melt-quenched amorphous InGaZnO4 (quench rate 3 K/ps), Zn atom (bonded to 5 O; to 4 O without the defect; 2.47 Å from the defect) at interstitial H (charge -1; as a hydroxyl; nearest metals Ga at 2.4 Å, Ga at 2.4 Å, Zn at 2.5 Å, In at 3.1 Å and In at 3.2 Å)
functional: DFT (r2SCAN)
remark: such values missed their lab check; a learned potential made the glass; metals trap two of the electrons, and in HSE06 such forms are almost never as stable as charge +1; includes a lasting rearrangement of the glass
quadrupole coupling C_Q of ⁶⁷Zn: 15.4 MHz
field-gradient asymmetry η: 0.25

a-InGaZnO (In:Ga:Zn = 3:1:2), Zn atom (bonded to 4 O; 2.61 Å from the defect) at an O vacancy holding two H (charge +2; as one H on metal and a hydroxyl; the missing O was bonded to 2 In and 1 Ga; nearest metals Ga at 1.8 Å, In at 2.2 Å, In at 2.4 Å, Ga at 3.4 Å and Zn at 3.5 Å)
functional: HSE06 on r²SCAN geometries
remark: such values missed their lab check; a learned potential made the glass
quadrupole coupling C_Q of ⁶⁷Zn: 21.0 MHz